First-principles data

the Si (001)–C49-TiSi2 interface, with segregated Li was studied in r²SCAN with HSE06 band edges (remark: this method failed its lab check), where its electron injection barrier equals 0.35 eV and its hole injection barrier equals 0.77 eV.

Within r²SCAN+rVV10 with HSE06 band edges, Sc2O2S (0001) with a tetragonal YSi2 (101) overlayer (remark: this method failed a lab check: a barrier's change between two metals on one substrate) is found to have an electron injection barrier of 0.53 eV and a hole injection barrier of 2.71 eV.

Within r²SCAN+rVV10 with HSE06 band edges, Im-3m Ta(110) on P21/m ZrSe3(001) (remark: this method failed a lab check: a barrier's change between two metals on one substrate) is found to have an electron injection barrier of 0.04 eV and a hole injection barrier of 0.91 eV.

Within r²SCAN+rVV10 with HSE06 band edges, I41/amd YSi2(101) on R-3m RbHoS2(10-11) (remark: this method failed a lab check: a barrier's change between two metals on one substrate; 4f levels left out) is found to have an electron injection barrier of 0.75 eV and a hole injection barrier of 2.40 eV.

the diamond (110)–Rh interface was studied in r²SCAN with HSE06 band edges (remark: this method failed its lab check), where its electron injection barrier equals 4.18 eV and its hole injection barrier equals 1.12 eV.

Within r²SCAN+rVV10 with HSE06 band edges, Dy2O3 (110) with a LaCd (110) overlayer (remark: this method failed a lab check: a barrier's change between two metals on one substrate; 4f levels left out) is found to have an electron injection barrier of 0.83 eV and a hole injection barrier of 4.66 eV.

Within r²SCAN+rVV10 with HSE06 band edges, Ta3N5 (110) with a Re (10-11) overlayer (remark: this method failed a lab check: a barrier's change between two metals on one substrate) is found to have an electron injection barrier of 0.19 eV and a hole injection barrier of 2.05 eV.

amorphous Hf0.9Zn0.1O1.38N0.35 on GaN was studied in r²SCAN with hybrid band edges (remark: a learned potential made the glass; this method failed a lab check: barrier for electrons), where its conduction band offset (CBO, Hf0.9Zn0.1O1.38N0.35 minus GaN) equals 1.43 eV.

Within r²SCAN with HSE06 band edges, the GaN (10-10)–Ti4P3 interface (remark: this method failed its lab check) is found to have an electron injection barrier of 0.60 eV and a hole injection barrier of 2.56 eV.

P21/m Pt6Si5(001) on Pmc21 AlGaN2(010) [wurtzite (10-10)] was studied in r²SCAN+rVV10 with HSE06 band edges (remark: this method failed a lab check: a barrier's change between two metals on one substrate), where its electron injection barrier equals 1.97 eV and its hole injection barrier equals 2.42 eV.

Within r²SCAN with HSE06 band edges, the BeTe (001)–Yb3Si5 interface (remark: this method failed a lab check: a barrier's change between two contacts on one III–V crystal; this method failed a lab check: a barrier's change between two nitrides or other such compounds on Si or Ge) is found to have an electron injection barrier of 1.43 eV and a hole injection barrier of 0.98 eV.

InGaAs2 (001) [zincblende (100)] with an Ir (100) overlayer was studied in r²SCAN+rVV10 with HSE06 band edges (remark: this method failed a lab check: a barrier's change between two metals on one substrate), where its electron injection barrier equals 0.16 eV and its hole injection barrier equals 0.40 eV.

TiN (001) on BaO (110) (rock salt type) was studied in r²SCAN+rVV10 with HSE06 band edges, where its electron injection barrier equals -0.17 eV.

SnO2 (110) with a Ti5Si4 (001) overlayer was studied in r²SCAN+rVV10 with HSE06 band edges (remark: this method failed a lab check: a barrier's change between two metals on one substrate), where its electron injection barrier equals -0.21 eV and its hole injection barrier equals 3.06 eV.

AlN (10-10) with a V2B3 (010) overlayer was studied in r²SCAN+rVV10 with HSE06 band edges (remark: this method failed a lab check: a barrier's change between two metals on one substrate), where its electron injection barrier equals 2.72 eV and its hole injection barrier equals 2.93 eV.

Within r²SCAN+rVV10 with HSE06 band edges, AgMg (110) on Sr-terminated SrHfO3 (101) (orthorhombic perovskite type) is found to have an electron injection barrier of 2.69 eV.

Within r²SCAN+rVV10 with HSE06 band edges, Pm-3m LuPd(110) on P-4m2 AlInAs2(112) [zincblende (110)] (remark: this method failed a lab check: a barrier's change between two metals on one substrate) is found to have an electron injection barrier of 0.43 eV and a hole injection barrier of 0.96 eV.

Ge covered by a-Ti0.8P0.2O2.1 was studied in r²SCAN with hybrid band edges (remark: a learned potential made the glass; this method failed its lab check), where its conduction band offset (CBO, Ti0.8P0.2O2.1 minus Ge) equals 1.644 eV and its valence band offset (VBO, barrier for holes from Ge into Ti0.8P0.2O2.1) equals 3.087 eV.

LuVO4 (100) with a LaMg (110) overlayer was studied in r²SCAN+rVV10 with HSE06 band edges (remark: this method failed a lab check: a barrier's change between two metals on one substrate), where its electron injection barrier equals 0.38 eV and its hole injection barrier equals 4.04 eV.

Within r²SCAN+rVV10 with HSE06 band edges, the Ti3C2Cl2–monolayer PtS2 interface (remark: this method failed a lab check: a barrier's change between two contacts, against spectra) is found to have an electron injection barrier of 0.441 eV and a hole injection barrier of 2.209 eV.

Within r²SCAN with HSE06 band edges, the Si (110)–Zr2Si interface (remark: this method failed its lab check) is found to have an electron injection barrier of 0.34 eV and a hole injection barrier of 0.78 eV.

Within r²SCAN with HSE06 band edges, the In2AsP (110)–PdCu3 interface (remark: this method failed its lab check) is found to have an electron injection barrier of 0.01 eV and a hole injection barrier of 0.74 eV.

Within r²SCAN+rVV10 with HSE06 band edges, Au(001) on ZrO2(110) (polar orthorhombic hafnia structure) is found to have an electron injection barrier of 2.80 eV. In experiments on Au on ZrO2, the Schottky barrier for electrons is 3.5 eV (ALD film on (100) Si, internal photoemission).

Within r²SCAN+rVV10 with HSE06 band edges, SrS (100) with a NdSe (100) overlayer (remark: this method failed a lab check: a barrier's change between two metals on one substrate; 4f levels left out) is found to have an electron injection barrier of 0.26 eV and a hole injection barrier of 3.15 eV.

Within r²SCAN with HSE06 band edges, the Si (111)–PtGe interface is found to have an electron injection barrier of 0.66 eV and a hole injection barrier of 0.46 eV.

Within r²SCAN with HSE06 band edges, the diamond (111)–IrGe interface (remark: this method failed its lab check) is found to have an electron injection barrier of 4.68 eV and a hole injection barrier of 0.61 eV.

InGaAs2 covered by a-La2Ti2O7 was studied in r²SCAN with hybrid band edges (remark: a learned potential made the glass; this method failed its lab check), where its conduction band offset (CBO, La2Ti2O7 minus InGaAs2) equals 2.13 eV and its valence band offset (VBO, barrier for holes from InGaAs2 into La2Ti2O7) equals 2.436 eV.

Within r²SCAN+rVV10 with HSE06 band edges, Ir (111) on La2SiO5 (−101) (X1 oxyorthosilicate type) is found to have an electron injection barrier of 3.51 eV.

Within r²SCAN with HSE06 band edges, the InAlP2 (001)–PdGe interface (remark: this method failed a lab check: a barrier's change between two contacts on one III–V crystal; this method failed a lab check: a barrier's change between two nitrides or other such compounds on Si or Ge) is found to have an electron injection barrier of 1.39 eV and a hole injection barrier of 0.84 eV.

Within r²SCAN+rVV10 with HSE06 band edges, the Cu (111)–monolayer antimonene interface (remark: this method failed a lab check: a barrier's change between two contacts, against spectra) is found to have an electron injection barrier of 0.668 eV and a hole injection barrier of 0.801 eV.

Mo3Si on Si(001), with segregated Se was studied in r²SCAN with HSE06 band edges (remark: this method failed its lab check), where its electron injection barrier equals 0.42 eV and its hole injection barrier equals 0.70 eV.

4H-SiC covered by a-Sc0.6B0.4O1.5 was studied in r²SCAN with hybrid band edges (remark: a learned potential made the glass; this method failed a lab check: barrier for electrons), where its conduction band offset (CBO, Sc0.6B0.4O1.5 minus 4H-SiC) equals 1.284 eV.